## Y3Ge5 in contact with InP(001)
r²SCAN with HSE06 band edges results
remark: this method failed a lab check: a barrier's change between two contacts on one III–V crystal; this method failed a lab check: a barrier's change between two nitrides or other such compounds on Si or Ge
n-type Schottky barrier height: 0.517 eV
p-type Schottky barrier height: 0.820 eV

## Fm-3m Au(100) on I-42d CuBSe2(110)
r²SCAN+rVV10 with HSE06 band edges results
remark: this method failed a lab check: a barrier's change between two metals on one substrate
n-type Schottky barrier height: 1.56 eV
p-type Schottky barrier height: 0.785 eV

## MoSi2 in contact with BP(110)
r²SCAN with HSE06 band edges results
remark: this method failed a lab check: a barrier's change between two contacts on one III–V crystal; this method failed a lab check: a barrier's change between two nitrides or other such compounds on Si or Ge
n-type Schottky barrier height: 1.53 eV
p-type Schottky barrier height: 0.419 eV

## Ti(0001)/single-layer ZrSe2 contact
r²SCAN+rVV10 with HSE06 band edges results
remark: the sheet didn't stay whole; this method failed a lab check: a barrier's change between two contacts, against spectra
n-type Schottky barrier height: 0.566 eV
p-type Schottky barrier height: 0.477 eV

## amorphous Si0.6Sc0.4O1.8 on 4H-SiC
r²SCAN with hybrid band edges results
remark: a learned potential made the glass; this method failed a lab check: barrier for electrons
conduction band offset (barrier for electrons): 2.02 eV

## Pm-3m VTc(110) on P2/c ScTaO4(010), fit 3
r²SCAN+rVV10 with HSE06 band edges results
remark: this method failed a lab check: a barrier's change between two metals on one substrate
n-type Schottky barrier height: 1.42 eV
p-type Schottky barrier height: 4.37 eV

## P63/mmc PdTe(10-10) on Pmc21 AlGaN2(100) [wurtzite (11-20)]
r²SCAN+rVV10 with HSE06 band edges results
remark: this method failed a lab check: a barrier's change between two metals on one substrate
n-type Schottky barrier height: 2.12 eV
p-type Schottky barrier height: 2.27 eV

## Os on ZnSe(001)
r²SCAN with HSE06 band edges results
remark: this method failed a lab check: a barrier's change between two contacts on one III–V crystal; this method failed a lab check: a barrier's change between two nitrides or other such compounds on Si or Ge
n-type Schottky barrier height: 1.64 eV
p-type Schottky barrier height: 0.646 eV

## Li on SiGe(110)
r²SCAN with HSE06 band edges results
remark: this method failed a lab check: a barrier's change between two contacts on one III–V crystal; this method failed a lab check: a barrier's change between two nitrides or other such compounds on Si or Ge
n-type Schottky barrier height: 0.419 eV
p-type Schottky barrier height: 0.615 eV

## α-CaF2(111) contacted by D03 Fe3Si(111)
r²SCAN+rVV10 with HSE06 band edges results
remark: this method failed a lab check: a barrier's change between two metals on one substrate
n-type Schottky barrier height: 2.47 eV
p-type Schottky barrier height: 7.02 eV

## Yb3Ge5 on Ga2AsSb(001)
r²SCAN with HSE06 band edges results
remark: this method failed a lab check: a barrier's change between two contacts on one III–V crystal; this method failed a lab check: a barrier's change between two nitrides or other such compounds on Si or Ge
n-type Schottky barrier height: -0.0737 eV
p-type Schottky barrier height: 0.485 eV

## Sc3Si5 in contact with AlAs(110)
r²SCAN with HSE06 band edges results
remark: this method failed a lab check: a barrier's change between two contacts on one III–V crystal; this method failed a lab check: a barrier's change between two nitrides or other such compounds on Si or Ge
n-type Schottky barrier height: 0.587 eV
p-type Schottky barrier height: 1.41 eV